CdSnO3 (space group R3c, No. 161); PET-OMAD-S (machine-learned potential); atomic volume 12.4 Å³ per atom
LaNi2In2B (space group P4/mmm, No. 123); DFT (PBEsol); atomic volume 17.1 Å³ per atom